Calculated properties

AuScCd (P-62m) was studied in GGA-PBEsol, where its formation energy equals -0.59 eV atom⁻¹. Within MS-B86bl, SnGe<sub>5</sub>SeTe<sub>5</sub> (Cm) (remark: doubtful: it includes the strain energy of another functional's geometry) is found to have a formation energy of -0.10 eV atom⁻¹. GaIn<sub>4</sub>PAs<sub>4</sub> (Imm2) was studied in SevenNet-0 (machine-learned potential), where its formation energy equals -0.24 eV atom⁻¹. Ni3AuO (Pm-3m) was studied in RPA@PBEsol (remark: doubtful: it includes the strain energy of another functional's geometry), where its formation energy equals -0.24 eV atom⁻¹. C<sub>6</sub>H<sub>12</sub>CuN<sub>2</sub>O<sub>8</sub> (P-1) was studied in vdW-DF-cx (remark: doubtful: it includes the strain energy of another functional's geometry), where its formation energy equals -0.58 eV atom⁻¹. Within r²SCAN, Hg<sub>2</sub>ZnCd<sub>3</sub>O<sub>6</sub> (C2/m) (C2/m ordered phase, 33% dissimilar pairs) is found to have a formation energy of -0.98 eV atom⁻¹. CuRh<sub>2</sub>Zr<sub>3</sub> (P4/mmm) was studied in MS0 (remark: doubtful: it includes the strain energy of another functional's geometry), where its formation energy equals -0.62 eV atom⁻¹. Al<sub>4</sub>Au<sub>3</sub>ZnMg<sub>2</sub>Sr<sub>2</sub> (Cm) was studied in MS-B86bl (remark: doubtful: it includes the strain energy of another functional's geometry), where its formation energy equals -0.53 eV atom⁻¹. Al<sub>3</sub>Cu<sub>5</sub> (P3m1) was studied in HSE, where its formation energy equals -0.03 eV atom⁻¹. AlPd<sub>4</sub>U (F-43m) was studied in r²SCAN (remark: doubtful: a missing or small moment may come from starting with too little spin, or none), where its formation energy equals -0.32 eV atom⁻¹. NbBi<sub>2</sub>CaO<sub>6</sub> (R3) was studied in HSE (remark: doubtful: it includes the strain energy of another functional's geometry), where its formation energy equals -1.98 eV atom⁻¹. Ag<sub>3</sub>Cr (Pm-3m) was studied in TM, where its formation energy equals 0.30 eV atom⁻¹. Within optB86b-vdW, Ag<sub>5</sub>Si (Amm2) (remark: doubtful: it includes the strain energy of another functional's geometry) is found to have a formation energy of 0.12 eV atom⁻¹. Within rev-vdW-DF2, W<sub>3</sub>VS<sub>3</sub>Se<sub>5</sub> (P3m1) is found to have a formation energy of -0.72 eV atom⁻¹. ordered Sn<sub>0.5</sub>Ge<sub>0.0625</sub>Si<sub>0.4375</sub> (P-4) was studied in mBEEF (remark: doubtful: it includes the strain energy of another functional's geometry), where its formation energy equals 0.15 eV atom⁻¹. Within WC, In<sub>2</sub>ZnTa (P4/mmm) (remark: doubtful: it includes the strain energy of another functional's geometry) is found to have a formation energy of 0.24 eV atom⁻¹. A15 Mo3Pt (Pm-3n) was studied in r²SCAN, where its formation energy equals -0.11 eV atom⁻¹. CdCuAgSiSe<sub>4</sub> (I-4) was studied in optB88-vdW, where its formation energy equals -0.32 eV atom⁻¹. Within LDA, RbKCs<sub>2</sub>Se<sub>6</sub> (Cm) (remark: doubtful: it includes the strain energy of another functional's geometry) is found to have a formation energy of -0.81 eV atom⁻¹. Pt<sub>4</sub>NbSe<sub>8</sub>Te<sub>2</sub> (P3m1) was studied in r²SCAN+D3(BJ), where its formation energy equals -0.48 eV atom⁻¹. Within r²SCAN, HfAg<sub>3</sub>Br<sub>7</sub> (Cm) (remark: doubtful: it includes the strain energy of another functional's geometry) is found to have a formation energy of -1.04 eV atom⁻¹. GeC (P6<sub>3</sub>/mmc) was studied in LDA (remark: doubtful: it includes the strain energy of another functional's geometry), where its formation energy equals 0.92 eV atom⁻¹. Within MACE-MPA-0 (machine-learned potential), CuAgPdS<sub>4</sub> (Imma) is found to have a formation energy of -0.06 eV atom⁻¹. In<sub>5</sub>N<sub>2</sub>PAs<sub>2</sub> (Imm2) was studied in HSE (remark: doubtful: it includes the strain energy of another functional's geometry), where its formation energy equals -0.05 eV atom⁻¹. Within GGA-PBEsol, WNa<sub>3</sub>O<sub>4</sub> (I-42m) (remark: doubtful: a missing or small moment may come from starting with too little spin, or none) is found to have a formation energy of -1.86 eV atom⁻¹. Within optB88-vdW, Nb<sub>3</sub>TiSi<sub>2</sub>Sn<sub>2</sub> (P-3m1) (P-3m1 ordered phase, 5% dissimilar pairs) (remark: doubtful: it includes the strain energy of another functional's geometry) is found to have a formation energy of -0.20 eV atom⁻¹. Ca3Y (P4/nmm) was studied in GGA-PBEsol, where its formation energy equals 0.03 eV atom⁻¹. Bi<sub>3</sub>Sr<sub>4</sub>SbO<sub>14</sub> (C2/m) was studied in r²SCAN, where its formation energy equals -2.02 eV atom⁻¹. AlInAu<sub>2</sub>SSe<sub>3</sub> (P1) was studied in SCAN (remark: doubtful: it includes the strain energy of another functional's geometry), where its formation energy equals -0.55 eV atom⁻¹. Within PET-OMat-S (machine-learned potential), Ga<sub>2</sub>TaZr<sub>3</sub> (P-3m1) is found to have a formation energy of -0.37 eV atom⁻¹. TlNa<sub>2</sub>Br<sub>3</sub> (Immm) was studied in GGA-PBEsol, where its formation energy equals -1.39 eV atom⁻¹. Ga<sub>4</sub>Ni<sub>4</sub>Ru<sub>3</sub>FeMn<sub>4</sub> (P-43m) was studied in r²SCAN, where its formation energy equals -0.30 eV atom⁻¹.